Calculated properties

| Formula | Case | Functional | Remark | Quadrupole coupling C_Q of ¹⁷O [MHz] |
|---|---|---|---|---|
| amorphous InGaZnO4 | O atom (bonded to 1 In and 2 Ga; 2.96 Å from the defect) at interstitial H (charge -1; as a hydroxyl; nearest metals Ga at 2.2 Å, Ga at 2.5 Å, Ga at 2.7 Å, Zn at 2.8 Å and In at 3.0 Å) | HSE06 on r2SCAN geometries | such values missed their lab check; a learned potential made the glass; metals trap two of the electrons, and in HSE06 such forms are almost never as stable as charge +1; includes a lasting rearrangement of the glass | 5.41 |